At the r2SCAN with HSE06 band edges level, Al vacancy in Sr6Sc2Al4O15 in C2 (site 4c at 0.19 0.04 0.76) (remark: further charges may be stable) shows a unpaired electrons (charge +3) of 0.00, a unpaired electrons (charge +2) of 1, a unpaired electrons (charge +1) of 0.00, a unpaired electrons (charge 0) of 1, a unpaired electrons (charge -2) of 1 and a unpaired electrons (charge -3) of 0.00.

At the r2SCAN+rVV10 with HSE06 band edges level, a missing hydrogen atom in C$_{20}$H$_{10}$F$_{2}$N$_{2}$O$_{2}$ in P-1 (site 2i at 0.11 0.28 0.38) (remark: further charges may be stable) shows a unpaired electrons (charge 0) of 1 and a unpaired electrons (charge -1) of 0.00.

At the r2SCAN with HSE06 band edges level, a fluorine substitutional on oxygen in Cu2 O2 Sr1 in I4$_{1}$/amd shows a unpaired electrons (charge +1) of 0.00, a unpaired electrons (charge 0) of 1 and a unpaired electrons (charge -1) of 0.00.

At the r2SCAN with HSE06 band edges level, a missing oxygen atom in F2 Mg2 O3 Se1 in Pnma (site 4c at 0.16 0.25 0.1) (remark: further charges may be stable) shows a unpaired electrons (charge +2) of 0.00, a unpaired electrons (charge +1) of 1 and a unpaired electrons (charge 0) of 0.00.

At the r2SCAN with HSE06 band edges level, a missing oxygen atom in Ca2 O7 Ta2 in C2/m (site 4i at 0.43 0 0.71) shows a unpaired electrons (charge +2) of 0.00, a unpaired electrons (charge +1) of 1, a unpaired electrons (charge 0) of 0.00, a unpaired electrons (charge -1) of 1 and a unpaired electrons (charge -2) of 0.00.

According to r2SCAN with HSE06 band edges, antisite sulfur on the indium sublattice in In1 La1 S3 in Pnma (remark: further charges may be stable) has a unpaired electrons (charge +2) of 1 and a unpaired electrons (charge +1) of 0.00.

At the r2SCAN with HSE06 band edges level, a nitrogen substitutional on sulfur in Cu2 S2 Si1 Te2 Zn1 in C2 shows a unpaired electrons (charge 0) of 1 and a unpaired electrons (charge -1) of 0.00.

According to r2SCAN with HSE06 band edges, a tellurium self-interstitial in wurtzite BeTe in P6$_{3}$mc has a unpaired electrons (charge +2) of 0.00, a unpaired electrons (charge +1) of 1, a unpaired electrons (charge 0) of 0.00 and a unpaired electrons (charge -2) of 0.00.

According to r2SCAN+rVV10 with HSE06 band edges, interstitial Tl in Tl3BSe3 in P21/m has a unpaired electrons (charge +1) of 0.00 and a unpaired electrons (charge 0) of 1.

According to r2SCAN with HSE06 band edges, antisite phosphorus on the indium sublattice in ordered In$_{0.75}$Ga$_{0.25}$P in P-43m has a unpaired electrons (charge +2) of 0.00, a unpaired electrons (charge +1) of 1 and a unpaired electrons (charge 0) of 0.00.

According to r2SCAN with HSE06 band edges, a magnesium substitutional on bismuth in monazite-type BiPO$_{4}$ in P2$_{1}$/c (remark: further charges may be stable) has a unpaired electrons (charge 0) of 1 and a unpaired electrons (charge -1) of 0.00.

According to r2SCAN with HSE06 band edges, antisite molybdenum on the magnesium sublattice in double perovskite Ba$_{2}$MgMoO$_{6}$ (remark: further charges may be stable) has a unpaired electrons (charge +4) of 0.00 and a unpaired electrons (charge +3) of 1.

According to r2SCAN+rVV10 with HSE06 band edges, antisite rubidium on the cadmium sublattice in Cd1 Cl3 Rb1 in Pnma (remark: further charges may be stable) has a unpaired electrons (charge 0) of 1 and a unpaired electrons (charge -1) of 0.00.

According to r2SCAN with HSE06 band edges, a niobium substitutional on hafnium in Ruddlesden-Popper Sr$_{2}$HfO$_{4}$ in I4/mmm (remark: The perfect crystal gains by a distortion that a defect or a carrier set off in another calculation, so it is probably unstable at 0 K, and these numbers are for the undistorted form) has a unpaired electrons (charge +1) of 0.00, a unpaired electrons (charge 0) of 1, a unpaired electrons (charge -1) of 2 and a unpaired electrons (charge -2) of 3.

According to r2SCAN with HSE06 band edges, a nitrogen substitutional on oxygen in trirutile ZnTa$_{2}$O$_{6}$ (site 4f at 0.31 0.31 0) has a unpaired electrons (charge +1) of 2, a unpaired electrons (charge 0) of 1 and a unpaired electrons (charge -1) of 0.00.

At the r2SCAN with HSE06 band edges level, a nitrogen substitutional on sulfur in Ca1 In2 S4 in Cccm (site 8l at 0.21 0.93 0) (remark: further charges may be stable) shows a unpaired electrons (charge +2) of 1, a unpaired electrons (charge +1) of 0.00 and a unpaired electrons (charge -1) of 0.00.

According to r2SCAN with HSE06 band edges, a missing aluminum atom in mullite-type Bi$_{2}$Al$_{4}$O$_{9}$ (site 4e at 0 0 0.26) (remark: further charges may be stable) has a unpaired electrons (charge +1) of 0.00, a unpaired electrons (charge -2) of 1 and a unpaired electrons (charge -3) of 0.00.

According to r2SCAN with HSE06 band edges, a missing nitrogen atom in F1 N1 Sr2 in Fd-3m has a unpaired electrons (charge +3) of 0.00, a unpaired electrons (charge +2) of 1 and a unpaired electrons (charge +1) of 0.00.

At the r2SCAN+rVV10 with HSE06 band edges level, a carbon substitutional on arsenic in Ag3 As2 K3 in R-3m shows a unpaired electrons (charge 0) of 1 and a unpaired electrons (charge -1) of 0.00.

According to r2SCAN with HSE06 band edges, a molybdenum substitutional on vanadium in alpha-Mg$_{2}$V$_{2}$O$_{7}$ (site 4e at 0.36 0.74 0.03) (remark: further charges may be stable) has a unpaired electrons (charge +1) of 0.00 and a unpaired electrons (charge 0) of 1.

According to r2SCAN with HSE06 band edges, a niobium substitutional on hafnium in C1 Hf2 N4 in P-3m1 has a unpaired electrons (charge +1) of 0.00, a unpaired electrons (charge 0) of 1, a unpaired electrons (charge -1) of 2 and a unpaired electrons (charge -3) of 0.00.

At the r2SCAN with HSE06 band edges level, a potassium substitutional on barium in α-BaSn(PO$_{4}$)$_{2}$ (remark: further charges may be stable) shows a unpaired electrons (charge 0) of 1 and a unpaired electrons (charge -1) of 0.00.

At the r2SCAN with HSE06 band edges level, a chlorine substitutional on oxygen in Al1 O4 Ta1 in I4$_{1}$md (site 8b at 0 0.2 0.25) (remark: further charges may be stable) shows a unpaired electrons (charge +1) of 0.00 and a unpaired electrons (charge 0) of 1.

According to r2SCAN+rVV10 with HSE06 band edges, a magnesium self-interstitial in ordered Mg$_{0.8}$Zn$_{0.2}$Se in R3m (remark: further charges may be stable) has a unpaired electrons (charge +2) of 0.00 and a unpaired electrons (charge +1) of 1.

At the r2SCAN+rVV10 with HSE06 band edges level, a sulfur self-interstitial in Ba3 S5 Ti1 in I4/mcm shows a unpaired electrons (charge +2) of 0.00, a unpaired electrons (charge +1) of 1, a unpaired electrons (charge 0) of 0.00 and a unpaired electrons (charge -2) of 0.00.

According to r2SCAN+rVV10 with HSE06 band edges, Cl vacancy in Pb(OH)Cl in C2/m has a unpaired electrons (charge +1) of 0.00, a unpaired electrons (charge 0) of 1 and a unpaired electrons (charge -1) of 0.00.

At the r2SCAN with HSE06 band edges level, a fluorine substitutional on tellurium in Li8 N2 Te1 in I4$_{1}$md shows a unpaired electrons (charge +1) of 0.00, a unpaired electrons (charge 0) of 1 and a unpaired electrons (charge -1) of 0.00.

At the r2SCAN with HSE06 band edges level, a chromium substitutional on gallium in Al1 Ga1 O3 in R32 (remark: further charges may be stable) shows a unpaired electrons (charge +2) of 1, a unpaired electrons (charge +1) of 2, a unpaired electrons (charge 0) of 3 and a unpaired electrons (charge -1) of 4.

According to r2SCAN with HSE06 band edges, N on O's site in Ga(IO3)3 in P63 (site 6c at 0.13 0.55 0.79) (remark: further charges may be stable) has a unpaired electrons (charge +3) of 0.00, a unpaired electrons (charge +2) of 1, a unpaired electrons (charge 0) of 1 and a unpaired electrons (charge -1) of 0.00.

According to r2SCAN with HSE06 band edges, a missing cobalt atom in Co1 S3 Sb1 in Pnma (remark: further charges may be stable) has a unpaired electrons (charge +2) of 1, a unpaired electrons (charge 0) of 1 and a unpaired electrons (charge -3) of 0.00.

At the r2SCAN with HSE06 band edges level, a silicon substitutional on phosphorus in Ca1 P1 in P-62m (site 2e at 0 0 0.3) shows a unpaired electrons (charge +1) of 2, a unpaired electrons (charge 0) of 1 and a unpaired electrons (charge -1) of 0.00.

According to r2SCAN with HSE06 band edges, interstitial Cu in Be2PN3 in Cmc21 has a unpaired electrons (charge +3) of 2, a unpaired electrons (charge +2) of 1, a unpaired electrons (charge +1) of 0.00, a unpaired electrons (charge 0) of 1 and a unpaired electrons (charge -1) of 0.00.